DFT results

r2SCAN on HSE06 geometries gives Pd on Hf's site in monoclinic HfO2 [P21/c] (charge -3, spin 1/2, about C1 symmetry, nucleus: Hf with 7 O at 2.05 to 2.32 Å, 2.91 Å from the atom with the most spin) a ∫(ρ↑ − ρ↓) dV over the atom's Voronoi cell of -0.004 electrons.